Simulation summary

| Crystal | System | Functional | Remark | Result |
|---|---|---|---|---|
| Cl substituting for W at the tetragonal WSi2(110)/Ti-terminated TiN(111) coincidence interface | one solute atom per 0.71 nm², matched at 4:9 surface cells, rotated by 0.2°, TiN strained by 1.2% and 0.4% | r2SCAN | this method missed its lab check; an idealized interface, with no sites tried inside the TiN; the conductor would break within itself first | Rice-Wang ΔW_sep per solute, solute retained on the cleaved WSi2 surface (< 0 embrittling) -3.52 eV; change in interfacial work of separation ΔW_sep per area, solute on the WSi2 side after fracture -0.80 J/m^2 |
| Si substituting for Al at the coincidence interface of RuAl(110) with N-terminated TiN(111) | one solute atom per 1.64 nm², matched at 13:21 surface cells, rotated by 11.3°, TiN strained by 1.7% and -1.2% | r2SCAN | this method missed its lab check; an idealized interface, with no sites tried inside the TiN; the host has moments that may be an artifact | Rice-Wang ΔW_sep per solute, solute retained on the cleaved RuAl surface (< 0 embrittling) -0.12 eV; change in interfacial work of separation ΔW_sep per area, solute on the RuAl side after fracture -0.01 J/m^2 |
| Si occupying an Al site at the coincidence-site-lattice Σ9 (221)[1-10] symmetric tilt boundary in CsCl-type NiAl | one solute atom per 0.74 nm² | r2SCAN | not checked against measurements; the cut leaves faces that lie above the crystal's plain ones | solute-induced change in the work of separation per solute atom in the Rice-Wang model, lowest-energy site on either fracture surface (negative = embrittling) -0.21 eV; change in the Griffith work of interfacial separation due to the solute (most stable site on either fracture surface) -0.05 J/m^2; surface segregation energy from a substitutional site in bulk NiAl, solute at its most stable site on either fracture surface (negative if bound) -0.63 eV |
| tetragonal MoSi2(110)/TiN(111) CSL heterointerface (N-terminated TiN) with interstitial O | one solute atom per 0.71 nm², matched at 4:9 surface cells, rotated by 0.1°, TiN strained by 0.9% and 0.6% | PBEsol | the same calculation in r2SCAN missed its lab check; an idealized interface, with no sites tried inside the TiN; the fracture surfaces are metastable | Rice-Wang ΔW_sep per solute, solute retained on the cleaved TiN surface (< 0 embrittling) 2.39 eV |
| sulfur at the coincidence-lattice interface of iridium (111) with the tantalum-terminated (0001) face of WC-type TaN | one solute atom per 1.02 nm², matched at 16:13 surface cells, rotated by 13.9°, TaN strained by 2.7% and 2.7% | PBEsol | the same calculation in r2SCAN missed its lab check; an idealized interface, with no sites tried inside the TaN; the conductor would break within itself first | Rice-Wang ΔW_sep per solute, solute retained on the cleaved TaN surface (< 0 embrittling) -5.30 eV |
| grain-boundary N in bcc W, S3 (112)[1-10] symmetric tilt boundary | one solute atom per 0.74 nm² | PBEsol | only its sign in r2SCAN was checked against measurements | Δ(2γ_int) per solute atom in the Rice-Wang model, solute in the as-cleaved position (negative = embrittling) -0.95 eV |
| interfacial N in the Ir(111)/bcc-Ta(110) coincidence-lattice supercell | one solute atom per 0.77 nm², matched at 6:5 surface cells, rotated by 19.5°, Ta strained by 0.8% and -1.3% | RPBE | the same calculation in r2SCAN missed its lab check; an idealized interface, with no sites tried inside the Ta; the conductor would break within itself first | ΔW_sep per solute atom (Rice-Wang), solute on the Ta fracture surface, negative for embrittlement -1.13 eV |
| manganese at the coincidence-lattice interface of copper (111) with the nitrogen-terminated (0001) face of WC-type TaN | one solute atom per 0.66 nm², matched at 4:3 surface cells, rotated by 30°, TaN strained by -0.6% and -0.6% | RPBE | the same calculation in r2SCAN missed its lab check; an idealized interface, with no sites tried inside the TaN; the fracture surfaces are metastable | Rice-Wang ΔW_sep per solute, solute retained on the cleaved TaN surface (< 0 embrittling) -0.22 eV |
| Al substituting for Co at the coincidence interface between O-terminated α-quartz SiO2(0001) and B20 CoSi(001) | one solute atom per 1.54 nm², matched at 8:7 surface cells, rotated by 0°, SiO2 strained by 2.9% and 1.8% | PBEsol | the same calculation in r2SCAN missed its lab check; an idealized interface, with no sites tried inside the SiO2; the partner has distorted; the host has moments that may be an artifact; the interface was relaxed in a higher electronic state; the fracture surfaces are metastable; the conductor would break within itself first; the bare oxygen-rich face may have a lower form | Rice-Wang ΔW_sep per solute, solute retained on the cleaved CoSi surface (< 0 embrittling) 0.06 eV |
| Co at the Σ5 (210)[001] symmetric tilt grain boundary in fcc Rh | one solute atom per 0.81 nm² | RPBE | only its sign in r2SCAN was checked against measurements | Δ(2γ_int) per solute atom in the Rice-Wang model, solute in the as-cleaved position (negative = embrittling) 0.24 eV |
| bcc Mo bicrystal with F at its Σ3 (110) twist boundary | one solute atom per 0.84 nm² | RPBE | only its sign in r2SCAN was checked against measurements | solute-induced change in the work of separation per solute atom in the Rice-Wang model, lowest-energy site on either fracture surface (negative = embrittling) -4.57 eV |
| tungsten segregated at the Mo(110)∥Ru(0001) coincidence interface | one solute atom per 1.05 nm², matched at 15:16 surface cells, rotated by 24.7°, Ru strained by 3% and 0.9% | RPBE | the same calculation in r2SCAN missed its lab check; an idealized interface, with no sites tried inside the Ru | ΔW_sep per solute atom (Rice-Wang), solute on the Ru fracture surface, negative for embrittlement 1.42 eV |
| Co impurity at the (11-23) symmetric tilt boundary with [1-100] tilt axis in hexagonal close-packed Ru | one solute atom per 0.83 nm² | r2SCAN | only its sign was checked against measurements; the host has moments that may be an artifact | Δ(2γ_int) per solute atom in the Rice-Wang model, solute in the as-cleaved position (negative = embrittling) -0.40 eV; segregation-induced change in ideal work of fracture per unit area, solute staying at its as-cleaved site -0.08 J/m^2 |
| N at the coincidence interface of Rh(111) with N-terminated wurtzite AlN(000-1) | one solute atom per 0.75 nm², matched at 4:3 surface cells, rotated by 30°, AlN strained by -0.1% and -0.1% | r2SCAN | this method missed its lab check; an idealized interface, with no sites tried inside the AlN | ΔW_sep per solute atom (Rice-Wang), solute on the Rh fracture surface, negative for embrittlement -1.59 eV; ΔW_sep per unit area, solute staying with the Rh slab on separation -0.34 J/m^2 |
| S_Mo substitutional defect at the (103) symmetric [010]-tilt grain boundary in C11b MoSi2 | one solute atom per 0.99 nm² | r2SCAN | not checked against measurements | solute-induced change in the work of separation per solute atom in the Rice-Wang model, lowest-energy site on either fracture surface (negative = embrittling) -5.31 eV; change in the Griffith work of interfacial separation due to the solute (most stable site on either fracture surface) -0.86 J/m^2; surface segregation energy from a substitutional site in bulk MoSi2, solute at its most stable site on either fracture surface (negative if bound) -6.48 eV |
| S substituting for Si at the coincidence interface of tetragonal MoSi2(110) with Ru(0001) | one solute atom per 1.24 nm², matched at 7:19 surface cells, rotated by 4.2°, Ru strained by 1.6% and 1.3% | RPBE | the same calculation in r2SCAN missed its lab check; an idealized interface, with no sites tried inside the Ru; the conductor would break within itself first | Rice-Wang ΔW_sep per solute, solute retained on the cleaved MoSi2 surface (< 0 embrittling) -1.44 eV |
| Cu substituting for W at the (103)[010] symmetric tilt grain boundary in C11b WSi2 | one solute atom per 1.00 nm² | RPBE | not checked against measurements | solute-induced change in the work of separation per solute atom in the Rice-Wang model, lowest-energy site on either fracture surface (negative = embrittling) -2.13 eV |
| S substituting for Mo at the coincidence interface of tetragonal MoSi2(110) with Si-terminated 3C-SiC(111) | one solute atom per 0.71 nm², matched at 4:9 surface cells, rotated by 0.1°, SiC strained by -2% and -2.3% | RPBE | the same calculation in r2SCAN missed its lab check; an idealized interface, with no sites tried inside the SiC; includes a transfer of charge that parted faces wouldn't have | Rice-Wang ΔW_sep per solute, solute retained on the cleaved SiC surface (< 0 embrittling) -2.90 eV |
| Cl in place of Ir at the IrAl(110) / TaN(0001) (WC-type, Ta-terminated) coincidence interface | one solute atom per 1.14 nm², matched at 9:16 surface cells, rotated by 5.9°, TaN strained by -0.4% and -4.2% | r2SCAN | this method missed its lab check; an idealized interface, with no sites tried inside the TaN; the host has moments that may be an artifact; the conductor would break within itself first | Rice-Wang ΔW_sep per solute, solute retained on the cleaved IrAl surface (< 0 embrittling) -3.46 eV; change in interfacial work of separation ΔW_sep per area, solute on the IrAl side after fracture -0.49 J/m^2 |
| Mn at the fcc Ir Σ9 (221)[1-10] symmetric tilt GB | one solute atom per 0.89 nm² | r2SCAN | only its sign was checked against measurements | solute-induced change in the work of separation per solute atom in the Rice-Wang model, lowest-energy site on either fracture surface (negative = embrittling) -0.44 eV; change in the Griffith work of interfacial separation due to the solute (most stable site on either fracture surface) -0.08 J/m^2 |
| Ni_Al at the (101)[010] symmetric tilt grain boundary in θ-CuAl2 | one solute atom per 0.92 nm² | r2SCAN | not checked against measurements; a lower structure of the clean boundary exists | solute-induced change in the work of separation per solute atom in the Rice-Wang model, lowest-energy site on either fracture surface (negative = embrittling) 0.70 eV; change in the Griffith work of interfacial separation due to the solute (most stable site on either fracture surface) 0.12 J/m^2; surface segregation energy from a substitutional site in bulk CuAl2, solute at its most stable site on either fracture surface (negative if bound) -0.15 eV |
| Cl substituting for Si at the metastable form of the coincidence interface of tetragonal MoSi2(110) with O-terminated α-quartz SiO2(0001) | one solute atom per 1.59 nm², matched at 9:7 surface cells, rotated by 19°, SiO2 strained by 4.4% and 4% | PBEsol | the same calculation in r2SCAN missed its lab check; an idealized interface, with no sites tried inside the SiO2; the partner has distorted; the clean interface may be only metastable; the conductor would break within itself first; the fracture surfaces are metastable; the bare oxygen-rich face may have a lower form | Rice-Wang ΔW_sep per solute, solute retained on the cleaved MoSi2 surface (< 0 embrittling) -2.47 eV |
| Si replacing Al at the Σ3 (112) symmetric tilt boundary about [1-10] in Cu3Au-type Al3Sc | one solute atom per 1.64 nm² | PBEsol | not checked against measurements; the cut leaves faces that lie above the crystal's plain ones | Δ(2γ_int) per solute atom in the Rice-Wang model, solute in the as-cleaved position (negative = embrittling) -0.10 eV |
| interstitial H at the Σ9 (221)[1-10] symmetric tilt grain boundary in CsCl-type RuAl | one solute atom per 0.80 nm² | r2SCAN | not checked against measurements | solute-induced change in the work of separation per solute atom in the Rice-Wang model, lowest-energy site on either fracture surface (negative = embrittling) -0.65 eV; change in the Griffith work of interfacial separation due to the solute (most stable site on either fracture surface) -0.13 J/m^2; FS segregation energy of the solute from an interstitial site in bulk RuAl, minimum-energy site on either fracture surface (negative = bound) -1.09 eV |